Simulation summary

Calculations on wurtzite GaN containing 25 at.% lanthanum relative to total cations (stress-free, one quasi-random Ga36La12N48 cell) with HSE06 (remark: not checked against measurements) yield a clamped static relative permittivity perpendicular to the c axis of 13.73 and an εzz (static, z ∥ c) at constant strain of 16.20. Calculations on vacancy-assisted Co migration in titanium aluminum nitride (Ti2AlN) (P63/mmc, No. 194) (on Al's site, paired with a vacancy of Al) with PBEsol on r²SCAN geometries (remark: not checked against measurements) yield a solute–vacancy binding enthalpy at 0 K (positive when the pair is bound) of -0.05 eV. Calculations on lutetium platinum arsenide (LuPtAs) (P63/mmc, No. 194) (r2SCAN structure) with HSE06 + Boltzmann transport with a constant relaxation time (remark: the same calculation in r2SCAN missed its lab check on Hall coefficients for a constant mean free path; so anisotropic that a polycrystal's value can lie far from the mean) yield a weak-field ordinary Hall coefficient at 295 K with the magnetic field along the a axis of -3.97 ×10⁻¹⁰ m³/C, a 295 K low-field ordinary Hall coefficient (B along c, electrons negative, holes positive) of 28.6 ×10⁻¹⁰ m³/C and a direction-averaged ordinary low-field Hall coefficient RH at 295 K (negative for electrons) of 6.88 ×10⁻¹⁰ m³/C. Calculations on Mg substituting for Ga (MgGa) in β-Ga2O3 (C2/m, No. 12) (in its lowest form at each charge) with HSEsol (remark: not checked against measurements) yield a relaxation volume in charge state 0 of 3.8 Å3. Calculations on the elementary step CCHCH(O)CH2CC* + O* → CCCH2CH(O)CC* + OH* on W(110) with harmonic transition-state theory on rev-vdW-DF2 (remark: this method missed its lab check on barriers) yield a 200 °C forward rate constant per site at unit coverages, log10(k/s⁻¹) of -6.0, a 300 °C forward rate constant per site at unit coverages, log10(k/s⁻¹) of -2.6, a 400 °C forward rate constant per site at unit coverages, log10(k/s⁻¹) of -0.2 and a base-10 logarithm of the per-site reverse rate constant in s⁻¹ at 300 °C and unit coverages of 6.6. Calculations on the gas-phase dissociative electron attachment e⁻ + TiMe2 → TiMe⁻ + CH3 with B2GP-PLYP-D3(BJ)//ωB97X-D3(BJ) (remark: not checked against measurements) yield a thermochemical threshold at 0 K of 1.96 eV. Calculations on one Ne atom on free-standing monolayer 1H-WSe2 with two Se vacancies, one in each face and as close as they can be with RPBE-D3(0) on r²SCAN+rVV10 geometries (remark: r2SCAN+rVV10 missed its lab check on the few such cases measured) yield an E(physisorbed system) − E(clean surface) − E(free adsorbate) of -0.069 eV. With a collision-limit estimate on r²SCAN-D4//PBE0-D3(BJ), we obtain for the gas-phase reaction In(OtBu) → In + OtBu (remark: not checked against measurements; spin-orbit coupling is treated only roughly) an upper bound on log10(k∞/s⁻¹) at 200 °C of -20.4, an upper bound on log10(k∞/s⁻¹) at 300 °C of -14.0 and an upper bound on log10(k∞/s⁻¹) at 400 °C of -9.5. With PBE0-D3(BJ) on r²SCAN+rVV10 geometries, we obtain for the reaction Si-O + H2O → Si-OH + H-O of one molecule with one Si-O bond in phosphosilicate glass with one P to eight Si (modelled as Si32P4O74) (at one 1.6 Å bond picked as typical, with the attacked Si bonded to 4 O, and the leaving O to 2 Si at an angle of 161° to the bond) (remark: the same calculation in r2SCAN+rVV10 missed its lab check on reaction energies; the glass is a bond-switching model) a ΔrE relative to the infinitely separated molecule and glass, negative if exoergic of 0.61 eV. Calculations on CHNH(ads) → CNH(ads) + H(ads) on Si-terminated C54-phase TiSi2(111) with RPBE//rev-vdW-DF2 (remark: not checked against measurements; the surface itself rearranges) yield a reaction energy at infinite separation of the adsorbed species of 1.05 eV. With r²SCAN ΔSCF, we obtain for an In atom (with a share of the trapped electrons; neighbours O at 2.04, 2.10 and 2.25 Å; nearest metal Zn at 2.83 Å; 1.65 Å from the defect) at an O vacancy (charge 0; the missing O was bonded to 2 In and 2 Zn; nearest metals In at 1.6 Å, Zn at 1.8 Å, Zn at 2.1 Å, In at 2.3 Å and Ga at 3.7 Å) in amorphous In-Ga-Zn-O (In:Ga:Zn = 5:1:6) (remark: not checked against measurements; a learned potential made the glass) an In 3d chemical shift in binding energy, referenced to the average of all In sites in the defect-free film of -0.42 eV. Calculations on Re_i in amorphous W2N (relaxed from the largest voids, mean over sites) with r²SCAN (remark: a learned potential made the glass) yield an electrons lost by Re at the lowest-barrier hop's transition state (Bader analysis) of 0.30 e, a VB(Re) at the TS of the lowest-Ea hop of 16.3 Å3, a magnetic moment on Re at the transition state for the lowest-energy-barrier hop of 0.0 μ_B and a minimum Re–neighbour separation at the saddle point of the most facile hop of 2.02 angstrom. Calculations on B-O bond breaking by HF(aq) in B2O3 modeled as a B(OH)2-OB(OH)2 cluster (3 further explicit waters, etchant at 1 mol/L, associative path) with DLPNO-CCSD(T)/CBS//B3LYP-D4 plus ωB97M-V/SMD solvation (remark: this method missed its lab check; in ωB97M-V/SMD it lies below a neighboring minimum, so is no barrier from that side) yield a ΔG of TS2 vs. separated reactants (H transfer, 25 °C) of 32.8 kJ mol⁻¹. With r²SCAN, we obtain for a Ga atom (neighbours O at 1.81, 1.82, 1.85 and 1.91 Å; nearest metal In at 3.05 Å; 3.91 Å from the defect) at interstitial H (charge +1; as a hydroxyl; nearest metals In at 2.8 Å, Ga at 2.9 Å, In at 2.9 Å, In at 3.1 Å and In at 3.1 Å) in amorphous In-Ga oxide (In:Ga = 3:1) (remark: such values missed their lab check; a learned potential made the glass; includes a lasting rearrangement of the glass) a ⁷¹Ga QCC (C_Q) of 20.2 MHz and an asymmetry parameter η of the electric field gradient tensor of 0.51. Calculations on the gas-phase dissociative electron attachment e⁻ + SiMe2(NHSiMe3) → SiMe(NHSiMe3) + CH3⁻ with r²SCAN-D4//ωB97X-D3(BJ) (remark: not checked against measurements) yield a thermochemical threshold at 0 K of 2.36 eV. Calculations on one Na atom on free-standing monolayer h-BN with a four-atom hole (one N and its three neighbours) with RPBE on r²SCAN+rVV10 geometries (remark: not checked against measurements; leaving the opening costs more; this method shows no barrier at that structure) yield an Eb for penetration through the sheet, from the landing site of -0.02 eV. With PBEsol on HSE06 geometries, we obtain for a vacant Hf site (VHf) in zircon-type HfO4Si (charge -3, spin 1/2, about Cs symmetry, nucleus: Si with 4 O at 1.58 to 1.66 Å, 3.24 Å from the atom with the most spin) (remark: this charge is never the stable one) an integrated spin magnetization in the atom's Voronoi volume of -0.002 electrons. With harmonic transition-state theory on RPBE//rev-vdW-DF2, we obtain for dissociation of adsorbed CH3CHCH2 into CH3CHCH* and H* on Si-terminated NbSi2(10-12) a log10(k1/s⁻¹), forward step, T = 200 °C of 5.4, a log10(k1/s⁻¹), forward step, T = 300 °C of 6.8, a log10(k1/s⁻¹), forward step, T = 400 °C of 7.8, a base-10 logarithm of the per-site reverse rate constant in s⁻¹ at 300 °C and unit coverages of 3.5 and a log10 of the reaction probability per gas-surface collision at 300 °C of -9.5. Calculations on CHNH2(ads) → CNH2(ads) + H(ads) on RhAl(110) with mixed Al/Rh termination with harmonic transition-state theory on r²SCAN+rVV10//rev-vdW-DF2 (remark: the same calculation in rev-vdW-DF2 missed its lab check on barriers) yield a log10(k1/s⁻¹), forward step, T = 200 °C of 7.5, a log10(k1/s⁻¹), forward step, T = 300 °C of 8.5, a log10(k1/s⁻¹), forward step, T = 400 °C of 9.1 and a base-10 logarithm of the per-site reverse rate constant in s⁻¹ at 300 °C and unit coverages of 4.8. Calculations on an F atom (bonded to Ir of the surface; one of 3 alike) of reacted SF6 (split into F3S (on Ir) and 3 × F (on Ir)) on bare Ir(111) (coverage 0.98 per nm²) with r²SCAN+rVV10 (remark: other products may be lower) yield a r(F_ads–Ir_surf) of 1.97 angstrom and a height h above the top non-H atom of the adsorbate-free slab of 2.0 angstrom. Calculations on B at a vacancy trap site in Rh (Fm-3m, No. 225) (B next to 5 Rh) with r²SCAN (remark: not checked against measurements) yield a vacancy trapping energy of interstitial boron neglecting zero-point energy (positive when trapping is favorable) of 0.60 eV and a vacancy trapping energy of interstitial boron with zero-point correction (positive when trapping is favorable) of 0.63 eV. With rev-vdW-DF2, we obtain for NH adsorbed on Al/Co-terminated CoAl(110) (remark: this method missed its lab check) a formation energy with NH3(g) and H2(g) as reference states of -0.51 eV. With r²SCAN, we obtain for an O atom (neighbours Ga at 1.94 Å (which has 5 O), Ga at 1.99 Å (5 O), In at 2.24 Å (5 O), In at 2.30 Å (6 O); 1.74 Å from the defect) at an O vacancy (charge +2; the missing O was bonded to 3 Ga; nearest metals Ga at 1.7 Å, Ga at 2.1 Å, Ga at 2.7 Å, Ga at 2.7 Å and In at 3.3 Å) in amorphous InGaZnO4 generated with a cooling rate of 3 K/ps (remark: not checked against measurements; a learned potential made the glass; includes a lasting rearrangement of the glass; without the cell's charged background, about 0.2 eV higher per unit of positive charge; with the core hole its sign may differ) an O 1s binding energy shift in the initial-state approximation, relative to the O mean in the pristine film of 0.13 eV and a ΔEB(O 1s, initial state) with respect to the same site in the defect-free cell of 0.61 eV. With rev-vdW-DF2, we obtain for the SiClI3/TiSi(210) adsorption system (Si-terminated surface, crystal axes chosen so that b < c < a) (remark: this method missed its lab check on binding energies; an adsorbate has partly split; some starts fell apart, so it may be short-lived) a ΔG of adsorption at 200 °C and a pressure of 10 Pa, harmonic adsorbate model of -1.04 eV, a ΔG of adsorption at 300 °C and a pressure of 10 Pa, harmonic adsorbate model of -0.78 eV and a ΔG of adsorption at 400 °C and a pressure of 10 Pa, harmonic adsorbate model of -0.53 eV. Calculations on N2 adsorbed on bare θ-TaN(0001), ending in Ta (coverage 1.12 per nm², intact) with rev-vdW-DF2 (remark: the surface is metastable, as it has a lower form) yield a length of the shortest adsorbate-to-surface N-Ta bond of 2.13 angstrom. With PBE0-D3(BJ)//ωB97X-D3(BJ), we obtain for the gas-phase dissociative electron attachment e⁻ + HfCp(NMe2)3 → Hf(NMe2)3 + Cp⁻ (remark: not checked against measurements) a thermochemical threshold at 0 K of 2.49 eV. With HSE06 on r²SCAN geometries, we obtain for a Zn atom (bonded to 4 O; to 5 O without the defect; 1.98 Å from the defect) at an O vacancy (charge +2; the missing O was bonded to 1 In and 3 Zn; nearest metals Zn at 2.0 Å, Zn at 2.3 Å, In at 2.6 Å, Zn at 2.7 Å and Zn at 3.3 Å) in amorphous In-Zn-O with In:Zn = 1:3 (remark: such values missed their lab check; a learned potential made the glass) a ⁶⁷Zn NMR quadrupolar coupling parameter C_Q of 22.4 MHz. Calculations on perovskite (SrTiO3)_4 containing 1 Sr-site La and 1 Ti-site Al (lowest arrangement found, (110) film at -2% biaxial strain, space group Pm, pseudocubic axes a ≤ b) with r²SCAN+rVV10 (remark: not checked against measurements; for one orientation of the dopants; its symmetry isn't settled) yield a cell length a of 3.856 angstrom, a lattice parameter b of 3.856 angstrom, a c-axis length of 3.788 angstrom, a Vf.u. of 56.29 Å3, an avg. ∠M–X–M (X = anion linking MX₆ octahedra) of 169.5 ° and a largest absolute difference between a cell angle and 90° of 2.0 °. Calculations on a full inhibitor layer of ethanethiol (bound by EtSH → C2H5S* + ½ H2) on clean Ru(0001) surface (1.57 nm² cell, 6.3 molecules per nm²) with r²SCAN+rVV10 yield a work function (WF) of 2.91 eV. With ωB97M-V//ωB97X-D3(BJ), we obtain for SiF2(SH)⁻(g) → SiF(SH)(g) + F⁻(g) (remark: not checked against measurements) an E_diss at 0 K of 3.57 eV. Calculations on CH3CHCHC(CH3)O adsorbed on the Si-terminated CoSi2(111) surface with detailed balance with unit sticking on optB88-vdW//rev-vdW-DF2 (remark: the same calculation in rev-vdW-DF2 missed its lab check on binding energies) yield a log10 of the rate constant for desorption in s⁻¹ at 200 °C of 3.0, a log10 of the rate constant for desorption in s⁻¹ at 300 °C of 5.8 and a log10 of the rate constant for desorption in s⁻¹ at 400 °C of 7.8. With r²SCAN on HSE06 geometries, we obtain for a vacant Ga site complexed with F substituting for N (VGa–FN) in gallium nitride (GaN) (charge 0, spin 1/2, about C1 symmetry, nucleus: Ga with 4 N at 1.93 to 1.95 Å, 1.93 Å from the atom with the most spin) (remark: the isotropic part lacks core polarization; in a test radical the isotropic part was over 25% off the all-electron value) a gallium-69 contact hyperfine constant of -99.1 MHz and a dipolar hyperfine coupling T(⁶⁹Ga) (A∥ = A_iso + 2T) of 3.47 MHz.